Li<sub>4</sub>Co<sub>3</sub>NiO<sub>8</sub> [R-3m, No. 166]; PBEsol; near-Fermi-level density of states (DOS, window half-width ≈ 0.4 eV) 0.224 states/eV per atom; spin polarisation in the vicinity of the Fermi level 60.85 %
Co<sub>3</sub>Ni<sub>2</sub>Si<sub>10</sub> [Immm, No. 71], ε<sub>biax</sub> = +2% in the (001) plane; LDA; near-Fermi-level density of states (DOS, window half-width ≈ 0.4 eV) 0.232 states/eV per atom
Ta<sub>2</sub>NbMoCo<sub>8</sub> [P3m1, No. 156], [0001] axis strained uniaxially by +0.8%; PBEsol; near-Fermi-level density of states (DOS, window half-width ≈ 0.4 eV) 1.516 states/eV per atom; spin polarisation in the vicinity of the Fermi level -10.67 %; highest spin magnetic moment among all atomic sites 1.007 μB
ZrWN<sub>2</sub> [P-6, No. 174], ε<sub>biax</sub> = -3% in the (0001) plane; SCAN; near-Fermi-level density of states (DOS, window half-width ≈ 0.4 eV) 0.150 states/eV per atom
HfZrNb<sub>2</sub>O<sub>8</sub> [Cm, No. 8]; PBEsol (remark: doubtful: this method may have relaxed the cell to another structure than the given one); near-Fermi-level density of states (DOS, window half-width ≈ 0.4 eV) 0.251 states/eV per atom
Si<sub>2</sub>GeSn [Cm, No. 8], ε<sub>biax</sub> = +1% in the (001) plane; PBEsol; near-Fermi-level density of states (DOS, window half-width ≈ 0.4 eV) 0.096 states/eV per atom; strain energy per atom 2.204 meV per atom; average in-plane stress (tensile positive) 1.579 GPa
Na4Pd3AuPb4 [C222]; r2SCAN; near-Fermi-level density of states (DOS, window half-width ≈ 0.4 eV) 0.344 states/eV per atom
YVAs<sub>2</sub> [P4/mmm, No. 123], ε<sub>biax</sub> = +3% in the (001) plane; rSCAN; near-Fermi-level density of states (DOS, window half-width ≈ 0.4 eV) 0.597 states/eV per atom; highest spin magnetic moment among all atomic sites 2.210 μB
Sb<sub>2</sub>Sr<sub>2</sub>CdFe<sub>2</sub>O<sub>8</sub> [I4/mmm, No. 139]; optB88-vdW (remark: doubtful: the average over energy may be far from the value at the Fermi level itself, and can even change the other way); near-Fermi-level density of states (DOS, window half-width ≈ 0.4 eV) 0.335 states/eV per atom; spin polarisation in the vicinity of the Fermi level -53.10 %
FeZnTe<sub>2</sub> [P-4m2, No. 115], +3.6% [110] uniaxial strain, lateral dimensions fixed; rev-vdW-DF2 (remark: doubtful); near-Fermi-level density of states (DOS, window half-width ≈ 0.4 eV) 0.802 states/eV per atom
W2MoN3 [R3], -1.6% biaxial strain in the (0001) plane; PBEsol; near-Fermi-level density of states (DOS, window half-width ≈ 0.4 eV) 0.641 states/eV per atom; strain energy per atom 8.488 meV per atom; average in-plane stress (tensile positive) -7.031 GPa
δ3-MoN, ε<sub>biax</sub> = +2.25% in the (0001) plane; r²SCAN+D3(BJ)+SOC; near-Fermi-level density of states (DOS, window half-width ≈ 0.4 eV) 0.356 states/eV per atom
Ta<sub>4</sub>MnS<sub>8</sub> [P6<sub>3</sub>/mmc, No. 194], ε<sub>biax</sub> = +1.2% in the (0001) plane; PBE (remark: doubtful); near-Fermi-level density of states (DOS, window half-width ≈ 0.4 eV) 0.358 states/eV per atom; spin polarisation in the vicinity of the Fermi level 22.62 %
HfWTi<sub>2</sub>O<sub>8</sub> [P-4m2, No. 115], ε<sub>biax</sub> = +2% in the (110) plane; PBEsol (remark: doubtful); near-Fermi-level density of states (DOS, window half-width ≈ 0.4 eV) 0.448 states/eV per atom; spin polarisation in the vicinity of the Fermi level 45.79 %
InB<sub>5</sub>P<sub>6</sub> [Amm2, No. 38]; PBE; near-Fermi-level density of states (DOS, window half-width ≈ 0.4 eV) 0.095 states/eV per atom
Co<sub>3</sub>NiSi<sub>8</sub> [C2/m, No. 12], ε<sub>biax</sub> = -0.5% in the (001) plane; PBE; near-Fermi-level density of states (DOS, window half-width ≈ 0.4 eV) 0.281 states/eV per atom; strain energy per atom 0.518 meV per atom; average in-plane stress (tensile positive) -1.214 GPa